crystal	case	method	remark	result
(0001) face of beta-Si3N4 bearing 6.0 NH2 and 6.0 NH species per square nanometre	Hf atom (bonded to 4 F, and to N of the surface) of intact adsorbed HfF4, at a coverage of 0.67/nm²	HSE06 ΔSCF on r2SCAN+rVV10 geometries	not checked against measurements; less sure, as electrons probably drifted into a level that the hole pulls down; less sure for a transition metal in a compound	hafnium 4f7/2 core-electron binding energy shift (ΔCEBE) from Hf bonded to 4 F in gaseous HfF4 -3.62 eV
hydroxylated monoclinic HfO2(-111), with 2.3 terminal OH and 2.3 bridging OH per nm²	Hf atom (in C9H21HfO3; bonded to 3 O, and to 2 O of the surface) of the adsorbed product of the step O-H* + Hf(OiPr)4 → O-Hf(OiPr)3* + iPrOH, coverage 0.76 per nm²	HSE06 ΔSCF on r2SCAN+rVV10 geometries	its lab check passed, but had no case like this; the product may have lower forms; less sure for a transition metal in a compound	Hf 4f7/2 CLS relative to the substrate component -0.05 eV
(101) surface of α-cristobalite SiO2 with a single-silanol density of 4.9 nm⁻²	Hf atom (in Cl2H3HfN2; bonded to 2 N and 2 Cl, and to 2 O of the surface) of the adsorbed product of the step O-HfCl3* + N2H4 → O-HfCl2(NHNH2)* + HCl (earlier: HfCl4 binds at O-H and loses Cl as HCl), at a coverage of 0.61/nm²	PBEsol ΔSCF on r2SCAN+rVV10 geometries	not checked against measurements; the product may have lower forms; less sure for a transition metal in a compound	hafnium 4f7/2 core-electron binding energy shift (ΔCEBE) from Hf bonded to 4 Cl in gaseous HfCl4 -1.66 eV
bare Mo(110)	Hf atom (bonded to 4 I, and to 4 Mo of the surface) of intact adsorbed HfI4, coverage 0.89 per nm²	r2SCAN ΔSCF on r2SCAN+rVV10 geometries	not checked against measurements; partly dissociated, with a bond stretched by over 18%; less sure for a transition metal in a compound	Hf 4f7/2 binding energy shift relative to Hf bonded to 4 I in gas-phase HfI4, with the work function of the adsorbate-free surface added -3.56 eV; Hf 4f7/2 binding-energy shift excluding final-state relaxation, with the pre-adsorption surface work function added (reference: Hf bonded to 4 I in gas-phase HfI4) -0.98 eV; screening contribution ΔE_scr to the Hf 4f7/2 XPS shift from Hf with 4 I nearest neighbours in HfI4 vapour, after adding the surface's pre-adsorption work function -2.58 eV
amorphous Al2O3 with a surface OH density of 7.2 nm⁻²	Hf atom (bonded to 4 Cl, and to 3 O of the surface) of intact adsorbed HfCl4, at a coverage of 0.90/nm²	r2SCAN ΔSCF on r2SCAN+rVV10 geometries	not checked against measurements; one small patch, and a learned potential made the glass; the surface is metastable, as it has a lower form; a bond of the surface opens; less sure for a transition metal in a compound	hafnium 4f7/2 core-electron binding energy shift (ΔCEBE) from Hf bonded to 4 Cl in gaseous HfCl4 -1.88 eV; initial-state part of BE(Hf 4f7/2) − BE(4f7/2 of Hf bonded to 4 Cl in HfCl4 gas) -0.88 eV; Hf 4f7/2 BE shift due to final-state effects, referenced to Hf with 4 bonded Cl neighbors in HfCl4 vapor -1.00 eV
Ru(0001) (clean surface)	Hf atom (bonded to 4 F, and to Ru of the surface) of intact adsorbed HfF4, at a coverage of 0.99/nm²	r2SCAN ΔSCF on r2SCAN+rVV10 geometries	not checked against measurements; less sure for a transition metal in a compound	Hf 4f7/2 binding energy shift relative to Hf bonded to 4 F in gas-phase HfF4, with the work function of the adsorbate-free surface added -4.37 eV; Hf 4f7/2 binding-energy shift excluding final-state relaxation, with the pre-adsorption surface work function added (reference: Hf bonded to 4 F in gas-phase HfF4) -0.58 eV; screening contribution ΔE_scr to the Hf 4f7/2 XPS shift from Hf with 4 F nearest neighbours in HfF4 vapour, after adding the surface's pre-adsorption work function -3.79 eV